DFT results

## aminated m-HfO2(001) (3.8 μ-NH2 nm⁻², 3.8 μ-OH nm⁻²), surface Hf atom (bonded to 5 O and N, and to S of the adsorbate; 1.3 Å below the adsorbate-free surface's top heavy atom) beside intact adsorbed H2S, coverage 0.95 × 10¹⁴ cm⁻²
PBEsol ΔSCF on r2SCAN+rVV10 geometries results
remark: its lab check passed, but had no case like this; the surface is metastable, as it has a lower form; less sure for a transition metal in a compound
Hf 4f7/2 core-level shift with respect to the substrate line: -0.18 eV

## CdTe (F-43m) with Al replacing 6.25% of the Cd atoms (9.0×10²⁰ cm⁻³), periodically repeated neutral impurity, at the pure host's r2SCAN+rVV10 lattice constants, SOC not included
HSE06 on r2SCAN geometries results
remark: this method missed its lab check; the sampled k-points may miss some valleys
Fermi energy referenced to the VBM: 2.645 eV
increase in the optical absorption threshold energy: 1.240 eV
electron Drude effective mass: 0.361 m_e
unscreened plasma energy ħω_p: 1.86 eV

## amorphous In-Ga-Zn oxide (In:Ga:Zn = 2:3:1), O atom (bonded to 2 In, 1 Ga and 1 Zn; 3.67 Å from the defect) at interstitial H (charge -1; as a hydroxyl; nearest metals Ga at 2.3 Å, Zn at 2.5 Å, In at 2.6 Å, Ga at 3.1 Å and In at 3.1 Å)
r²SCAN results
remark: such values missed their lab check; a learned potential made the glass; metals trap two of the electrons, and in HSE06 such forms are almost never as stable as charge +1; includes a lasting rearrangement of the glass
C_Q (e²qQ/h) of ¹⁷O: 2.66 MHz
quadrupole asymmetry parameter η: 0.68

## bare α-Al2O3(0001), reaction Zr(NEtMe)4 → Zr(NEtMe)3* + NEtMe* (dissociative adsorption), in-plane supercell area of 1.37 nm²
r2SCAN+rVV10 results
remark: charges from the smooth valence density
net Bader charge of the reacting O at the TS: -1.62 e
net Bader charge of the reacting Al at the TS: 2.46 e
net Bader charge of the reacting Zr at the TS: 2.47 e
net Bader charge of the reacting N at the TS: -1.42 e

## planar-constrained layered-hexagonal Al0.75Sc0.25N:P (P on 2.08% of anion sites), no applied stress, one SQS realization with cell contents Al36Sc12PN47
r2SCAN+rVV10 results
remark: not checked against measurements
unit-cell parameter a: 3.402 Å
unit-cell parameter c: 4.303 Å

## SiO2(101) (α-cristobalite, 4.9 single silanols/nm²), band of the bend of CH bonded to two C and Hf (mixed with the bend of OH bonded to Si; skeletal bend at CH bonded to two C and Hf; the 5th highest in wavenumber of 5 such; 9 modes per cell) at the reacting site after the step O-Hf(C5H5)2Cl* + H2O → O-Hf(C5H5)2(OH)* + HCl (earlier: HfCp2Cl2 binds at O-H and loses Cl as HCl), in-plane cell area of 1.6 nm²
GGA-PBEsol results
remark: such values missed their lab check in r2SCAN+rVV10; another conformer than in r2SCAN+rVV10; the product may have lower forms
harmonic vibrational frequency (intensity-weighted average): 812 1/cm

## an O vacancy with added 2 H near the interface of Al2O3 on As-terminated In0.5Ga0.5As(001), 1.0 Å into the amorphous Al2O3 from interface 1, the upper As-terminated (001) face of In0.5Ga0.5As against Al2O3
TASK results
remark: one site in one model; one charge is only metastable; includes a wider rearrangement of the stack; the same calculation in HSE06 missed its lab check
thermodynamic charge transition level ε(0/-1) referenced to the In0.5Ga0.5As valence band maximum: 1.15 eV

## cubic cobalt metal (Fm-3m, no. 225), kink on the close-packed B-type step (triangular microfacet) on the (111) surface, unreconstructed kinked (9 11 5) surface with 7.1 Å terraces and a kink every 6.1 Å, mean over Co sites with CN = 11 (r_cut = 2.94 Å)
GGA-PBEsol results
displacement u_⊥ from the bulk lattice site (normal to the vicinal plane, positive outwards): 0.04 Å
mean signed deviation of bond lengths from their bulk values: -0.3 %
centre of gravity of the occupied d states referenced to the Fermi energy: -2.24 eV
local magnetic moment: 1.63 μ_B

## rutile (titanium(IV) oxide), copper at an interstitial site, μ_i = μ_i(pure element) for every species
HSE results
remark: a lower state may be missing; not checked against measurements
energy of defect formation with the Fermi level at the gap centre: 0.18 eV

## W(s) growth from the gas-phase reactants W(CH3)6 + 3 H2 with 6 CH4 as the gaseous by-product
ωB97M-V with measured sublimation enthalpies results
remark: this method missed its lab check
ΔH(298 K) of reaction: -7.62 eV

## the reaction SiH2I2* → SiHI2* + H* on Si-terminated TaSi2(10-12) precovered with 11.8 Si per nm², 1.53 nm² cell
r2SCAN+rVV10//rev-vdW-DF2 results
remark: the same calculation in rev-vdW-DF2 missed its lab check on clean surfaces' barriers; it binds differently on the clean surface; the clean surface's value is doubtful
ΔE_a,app (covered − clean), with gas-phase reference states: 0.89 eV

## an O vacancy with added N near the interface of monoclinic HfO2(001) on amorphous SiO2, 1.5 Å into the monoclinic HfO2 from interface 1
HISS results
remark: one site in one model; a lower state of another sort isn't counted; not checked against measurements
passivation reaction energy (negative if exothermic) exchanging atoms with N2 molecules (Fermi level at mid-gap of monoclinic HfO2): -0.17 eV
passivation reaction energy (negative if exothermic) from NH3, releasing 3/2 H2 (Fermi level at mid-gap of monoclinic HfO2): 1.06 eV

## La2Si2O7 in non-crystalline form, one triplet O2 molecule, bottleneck of one cell, d(center–nearest atom) = 1.75 Å in the unperturbed host, guest–host d_min = 2.45 Å for O···O
r2SCAN+rVV10 results
remark: not checked against measurements; a learned potential made the glass; bonds of the glass change; the search can miss sites where the gas takes an electron or reacts; the barrier is only a lower bound for its path; a lower path may be missing
permeation barrier (highest point on the lowest-barrier path through the glass, relative to the free gas): 1.52 eV
migration energy E_m (deepest site to the peak of the lowest-barrier path across the glass): 1.79 eV
change in the permeation barrier due to zero-point motion: 0.04 eV

## cubic nickel disilicide (Fm-3m, no. 225), Na solute, rich limits from the elemental reference phases or the onset of spontaneous vacancy formation, neglecting secondary compound phases
RPBE on r2SCAN geometries results
remark: the same calculation in r2SCAN missed its lab check
equilibrium E_a for Si-vacancy-assisted diffusion from the ground-state site, Ni-rich: 1.33 eV
equilibrium activation energy Q for diffusion via Si vacancies in the Si-rich limit, measured from its lowest-energy site: 1.80 eV

## Mg diffusion along the coincidence interface between Rh (111) and the Al-terminated (0001) face of α-Al2O3, periodic interface cell with 3:1 surface cells, 30° between the lattices, Al2O3 strain -2.2% × -2.2%
r²SCAN results
remark: this method missed its lab check; an idealized interface; the cell's two interfaces act on each other across the thin layer
sum of migration energy along [-101] and any defect formation energy: 1.70 eV
sum of migration energy along [1-21] and any defect formation energy: 1.70 eV
change in diffusion activation energy from bulk to boundary (direction of lowest activation energy): -1.89 eV
effective boundary activation energy with segregation, Q_gb + E_seg, minus the bulk activation energy (lowest-Q direction): -2.37 eV

## structurally amorphous Ti45Si30N25, quenched from the melt
GGA-PBEsol results
remark: a learned potential made the glass
electronic DOS N(ε_F) per atom: 0.49 states/(eV atom)

## the aqueous oxidation of the Si-P bond of SiH2(OH)-PH2 (a cluster model of phosphorus-doped silicon) by H2SO5, 3 further explicit waters, etchant at 1 mol/L, its parts already together, multistep oxidation
ωB97M-V/C-PCM//B3LYP-D4 results
remark: this method missed its lab check; the change with temperature is unreliable; B3LYP-D4 and ωB97M-V disagree, so the saddle may be misplaced
per-bond log10 TST rate (rate in s⁻¹) for 1 M preassociated etchant at T = 80 °C: -1.6
per-bond log10 TST rate (rate in s⁻¹) for 1 M preassociated etchant at T = 130 °C: -0.9

## cubic carbon (Fd-3m, no. 227), defect pair of hydrogen at an interstitial site and a substitutional sulfur dopant, spin magnetic moments of 1 and 0 μB in charge states 0 and -1, respectively
r²SCAN results
remark: one charge would lose its carrier to a band; such values missed their lab check
emission bandwidth at 0 K for hole capture by a center of charge -1: 0.30 eV

## C-type yttrium sesquioxide, defect pair of a nitrogen substitutional on oxygen and a nitrogen substitutional on oxygen, charge +2, spin 1, about C2 symmetry, nucleus: O with 4 Y at 2.18 to 2.37 Å, 3.45 Å from the atom with the most spin, mean of 2 alike
DD-PBE0 on HSE06 geometries results
isotropic part of the ¹⁷O hyperfine tensor: -0.49 MHz
¹⁷O anisotropic hfi parameter (A∥ − a)/2: -0.66 MHz
¹⁷O quadrupolar coupling constant C_Q: -1.10 MHz
N↑ − N↓ in the atom's Voronoi cell: 0.013 electrons

## Si(110), with one H on each top Si atom, etch step (*Si)(*SiH)Si(OH)2 + H2O(g) + NH3(g) → (*Si)Si(OH)3 + *SiH2 + NH3(g) (H2O breaking the Si-Si chain bond, with NH3 as the proton's relay; once the site has reacted with 1 H2O), 1.25 nm² cell
HSE06-D3(BJ)//r2SCAN+rVV10 results
remark: r2SCAN+rVV10 missed its lab check on barriers; a higher saddle may lie on the way; other bonds change too; the saddle covers only a later part of the step; the saddle covers only part of the step
reverse activation energy from an intermediate: 1.61 eV

## amorphous In-Ga-O with In:Ga = 1:5, O atom (bonded to 3 Ga; 2.75 Å from the defect) (the higher in coupling of 2 such) at an O vacancy with one H 3.2 Å away (charge -1; as H on metal; the missing O was bonded to 3 Ga; the metals nearest to the vacant site are Ga at 1.6 Å, In at 1.8 Å, Ga at 2.1 Å, Ga at 3.1 Å and Ga at 3.4 Å)
HSE06 on r2SCAN geometries results
remark: such values missed their lab check; a learned potential made the glass; metals trap two of the electrons, and in HSE06 such forms are almost never as stable as charge +1
C_Q (e²qQ/h) of ¹⁷O: 6.27 MHz

## amorphous In-Ga-O with In:Ga = 1:1, In atom (bonded to 5 O at 2.06 to 2.19 Å), quenched, defect-free, sample ID 5
r2SCAN with semicore states results
remark: such values missed their lab check, which had only other elements; a learned potential made the glass; the sign means little, as η is near 1
indium-115 quadrupolar coupling C_Q: 115 MHz

## reaction [Sn(CH3N5)(OH)(H2O)2]⁺(aq) ⇌ [Sn(CH2N5)(OH)(H2O)2](aq) + H⁺(aq), ligand, in any protonation state: 5-aminotetrazolate
ωB97M-V/SMD//B3LYP-D4 with no outer waters and a literature proton hydration energy results
remark: this method missed its lab check; the method's mean absolute error on like measurements is 4.1 log units
acid ionization constant (pK_a) at 25 °C: 3.9
ΔG° of reaction at 25 °C: 22.0 kJ mol⁻¹

## β-trisilicon tetranitride, defect pair of silicon on the nitrogen site and a magnesium substitutional on silicon, charge -2, spin 1/2, on the N site with 3 Si at a mean 1.74 Å, about Cs symmetry, nucleus: Si with 4 N at 1.69 to 1.74 Å, 4.14 Å from the atom with the most spin, mean of 2 alike
HSE results
remark: the isotropic part lacks core polarization
weakest principal silicon-29 hyperfine coupling: -20.8 MHz
median-magnitude eigenvalue of A(²⁹Si): -20.9 MHz
²⁹Si A-tensor eigenvalue of greatest magnitude: -26.2 MHz